r2SCAN predicts that BaPtZn in P63/mmc, hexagonal (remark: doubtful) has a DOS near EF (about ±0.2 eV) of 0.467 states/eV per atom.

SevenNet-l3i5 (machine-learned potential) predicts that Ta6Cr2MoCo3 in Immm has a shear modulus (VRH average) of 43.87 GPa, a Young's modulus (Voigt–Reuss–Hill average) of 123.0 GPa, a Voigt-Reuss-Hill Poisson ratio ν_VRH of 0.403, a longitudinal wave speed cL in a polycrystal of 4.451 km/s, a polycrystalline transverse sound velocity of 1.798 km/s and a ΘD (elastic) of 246.3 K.

TASK predicts that B3As2Sb in I-4m2, tetragonal (+4.5% shear, axes [001] and [110]) has a computed Eg^dir of 1.067 eV.

BEEF-vdW gives MgScIrCu in F-43m, cubic an average volume per atom of 16.4 Å^3/atom.

PBEsol gives BaNiCl6 in R-3m, rhombohedral an average volume per atom of 23.3 Å^3/atom.

HSE06 predicts that Ti6CSb2 in P-62m, hexagonal has a DOS near EF (about ±0.2 eV) of 0.536 states/eV per atom.

PBEsol predicts that HfTiN2S in I4mm, tetragonal (under biaxial strain of +0.5% in the (001) plane) has a lowest Γ-point phonon frequency excluding acoustic modes (imaginary reported as negative) of 63.00 cm^-1.

HSE06 predicts that YAgSe2 in P212121, orthorhombic has a computed band gap of 2.10 eV.

PBEsol+D3(BJ) predicts that Cd2ZnSSe2 in P3m1, trigonal (remark: without LO-TO splitting) has a highest-frequency Γ mode without LO–TO splitting of 323 cm^-1.

PBE0 predicts that ordered Hf0.5Ti0.5SiS4 in I-4m2, tetragonal (uniaxial strain ε = -0.75% along [100]) has a computed Eg^dir of 2.757 eV.

BLYP gives Y3CuSe6 in P-1, triclinic (remark: doubtful: it includes the strain energy of another functional's geometry) an E_f of -1.39 eV atom⁻¹.

PBEsol predicts that Rb2HfBr4I2 in C2/m, monoclinic (uniaxial strain ε = +1.2% along [010]) (remark: without LO-TO splitting) has a highest-frequency Γ mode without LO–TO splitting of 195 cm^-1.